Calculated properties

When P vacancy near the pseudomorphic In0.5Ga0.5P/GaAs(001) interface (depth in In0.5Ga0.5P = 0.7 Å relative to interface 1, first-shell neighbours 3×Ga, 1×In) is calculated with DFT-r2SCAN (remark: one site in one model; one charge is only metastable; not converged with the cell's size; the same calculation in HSE06 missed its lab check), the E_t − E_v (-1/-2), GaAs is 0.98 eV. We ran DFT-r2SCAN on an O vacancy near the Al2O3/As-terminated GaAs(001) interface (interface 1 (upper GaAs(001), As-terminated, against Al2O3) + 2.5 Å into a-Al2O3, site with 3 bonded Al) (remark: one site in one model; one charge is only metastable; a lower structure may be missing; the same calculation in HSE06 missed its lab check) and found that its E_t − E_v (+2/+1), GaAs is -0.57 eV and its E_t − E_v (+2/0), GaAs is -0.70 eV.